DFT results

1. NaMnAsO4 (space group I-4): HSEsol (remark: doubtful) hole effective mass mh* harmonically averaged over directions 4.402 m0